DFT results

Calculations on nitrogen on the oxygen site in sinoite (Si2N2O) (charge +1, spin 1, about Cs symmetry, nucleus: Si with 1 O at 1.62 Å and 3 N at 1.71 to 1.74 Å, 3.57 Å from the atom with the most spin, mean of 2 alike) with r2SCAN on HSE06 geometries (remark: HSE06, which gave the structure, may spread the hole too far; the isotropic part lacks core polarization) yield an isotropic hyperfine constant a(²⁹Si) of 2.42 MHz and an anisotropic HF interaction constant b for ²⁹Si (defined by A∥ = a + 2b) of -0.23 MHz. With HSE06, we obtain for a pair made of a substitutional carbon dopant and a substitutional zinc dopant in diamond cubic Si (charge -1, spin 1/2, about Cs symmetry, nucleus: Si with 4 Si at 2.36 to 2.38 Å, 3.9 Å from the atom with the most spin, mean of 2 alike) (remark: the isotropic part lacks core polarization) an isotropic hyperfine constant a(²⁹Si) of -17.8 MHz and an anisotropic HF interaction constant b for ²⁹Si (defined by A∥ = a + 2b) of -4.63 MHz.